Ag6Al6Ca (space group C2/m), neutral v_Al (site 2 of 2), 26 atoms per supercell, pure elements as reference / optPBE-vdW (remark: doubtful: it includes the strain energy of another functional's geometry) / E_f: 0.23 eV
Al3As5Ga3P (space group P1), neutral v_Al (site 1 of 3), 24 atoms per supercell, pure elements as reference / PET-OMat-S (machine-learned potential) / E_f: 4.01 eV
Ag6AlMg (space group P-6m2), neutral v_Ag (site 1 of 2), 24 atoms per supercell, pure elements as reference / PBEsol / E_f: 0.92 eV
Mo3Ta2 (space group I4/mmm), neutral v_Mo (8-fold site), 25-atom simulation cell, Mo-rich chemical potentials / SOGGA (remark: doubtful: it includes the strain energy of another functional's geometry) / E_f: 3.77 eV
Ge2Ru2Yb (space group I4/mmm), neutral v_Yb, 25 atoms per supercell, pure elements as reference / AM05 (remark: doubtful: it includes the strain energy of another functional's geometry) / E_f: 4.18 eV
ordered PbS0.5Se0.5 (space group Cm), neutral v_Pb (site 2 of 6), 36 atoms per supercell, pure elements as reference / r²SCAN+SOC (remark: doubtful: it includes the strain energy of another functional's geometry) / E_f: 2.23 eV
Nb2Pt3S8Se2 (space group P-3m1), neutral S_Nb, 45 atoms per supercell, pure elements as reference / HSE06+D3(BJ) (remark: doubtful: it includes the strain energy of another functional's geometry) / E_f: 3.43 eV
Al9Ru2Y3 (space group Immm), neutral v_Al (10-fold site), 42 atoms per supercell, pure elements as reference / BEEF-vdW (remark: doubtful: it includes the strain energy of another functional's geometry) / E_f: 2.01 eV
Al3As3GaSb (space group Pmm2), neutral As_Ga, 32 atoms per supercell, pure elements as reference / r2SCAN / E_f: 2.22 eV
Mo4SSe3Te4 (space group P1), neutral v_Mo (next to 2 S, 2 Se and 2 Te), 24 atoms per supercell, pure elements as reference / HSE06 (remark: doubtful: it includes the strain energy of another functional's geometry) / E_f: 4.71 eV
Sc5In3N8 (space group Pmmm), neutral N vacancy (site 3 of 4), 32-atom cell, from the pure elements / HSE06 (remark: doubtful: it includes the strain energy of another functional's geometry) / E_f: 3.07 eV
C2Nb4SnZn (space group P-6m2), neutral Sn_Nb (site 1 of 2), 32 atoms per supercell, pure elements as reference / PET-OMAD-S (machine-learned potential) / E_f: 3.99 eV
Rh2PdSi2 (space group P4/mbm), neutral Pd vacancy, 30-atom cell, from the pure elements / HSE06 (remark: doubtful: it includes the strain energy of another functional's geometry) / E_f: 1.47 eV
AuSiSr (space group P3m1), neutral v_Au, 54 atoms per supercell, pure elements as reference / optB88-vdW (remark: doubtful: it includes the strain energy of another functional's geometry) / E_f: 2.25 eV
CNiPtY2 (space group P4/mmm), neutral v_Pt, 30 atoms per supercell, pure elements as reference / N12 / E_f: 2.16 eV
Zr6CI12 (space group R-3), neutral I vacancy (2-fold site), 38-atom cell, from the pure elements / HSE06 / E_f: 2.88 eV
O9Sr2Ta5 (space group P4/mmm), neutral Ar_i, 32 atoms per supercell, pure elements as reference / PBEsol / E_f: 6.13 eV
Ga2In2S3Te (space group P3m1), neutral Ga_Te, 32 atoms per supercell, pure elements as reference / r²SCAN+D3(BJ) / E_f: 2.21 eV
HfMo2N2Ti (space group Pm), neutral v_Hf, 24 atoms per supercell, pure elements as reference / SevenNet-0 (machine-learned potential) / E_f: 3.42 eV
Ti7Nb3Ga3Sb3 (space group P-62m), neutral Ti vacancy (8-fold site), 32-atom cell, from the pure elements / PBEsol / E_f: 1.80 eV
Ga5MnZr (space group P4/mmm), neutral Zr_Ga (11-fold site), 28 atoms per supercell, pure elements as reference / r2SCAN / E_f: 0.21 eV
dinickel boride (Ni2B) (space group Pnma), neutral B_i, 24-atom simulation cell, Ni-rich chemical potentials / PBEsol / E_f: 1.74 eV
W3MoRu12 (space group Pmm2), neutral B interstitial, 32-atom cell, from the pure elements / HSE06 (remark: doubtful: it includes the strain energy of another functional's geometry) / E_f: -0.87 eV
GeSi7Sn6 (space group Imm2), neutral v_Sn (site 5 of 6), 28 atoms per supercell, pure elements as reference / PBEsol (remark: doubtful: a reported test of magnetic order or of stability may not show what is said of it) / E_f: 1.32 eV
HfN4Ti5V2 (space group Pm), neutral Va_Ti (site 3 of 5), 36 atoms per supercell, pure elements as reference / MACE-MPA-0 (machine-learned potential) / E_f: 3.40 eV
La2LuO6Y (space group R3), neutral Lu_i, 30 atoms per supercell, pure elements as reference / PBEsol (remark: doubtful: the cell, or its vacuum, may be too small for this result) / E_f: 2.92 eV
GaGeNaO4 (space group I-4), neutral v_Ge, 35 atoms per supercell, pure elements as reference / r2SCAN / E_f: 11.64 eV
Hf5Ga2C3 (space group C2/m), neutral C vacancy (site 1 of 2), 30-atom cell, from the pure elements / MACE-MPA-0 (machine-learned potential) / E_f: 2.94 eV
AgAu6Zr (space group C2/m), neutral v_Au (next to 1 Ag, 8 Au and 3 Zr), 32 atoms per supercell, pure elements as reference / r²SCAN+D3(BJ)-ATM (remark: doubtful: it includes the strain energy of another functional's geometry) / E_f: 1.07 eV
CdPtRh2O6 (space group Cmmm), neutral Rh vacancy, 30-atom cell, from the pure elements / optB88-vdW (remark: doubtful: it includes the strain energy of another functional's geometry) / E_f: 4.87 eV
Sr2ScRuO6 (space group R-3), neutral O vacancy, 30-atom cell, from the pure elements / HSE06 (remark: not the ground state; doubtful: it includes the strain energy of another functional's geometry) / E_f: 3.79 eV
VS (space group P-6m2), neutral B interstitial, 36-atom cell, S-rich / PET-OMat-S (machine-learned potential) / E_f: 3.20 eV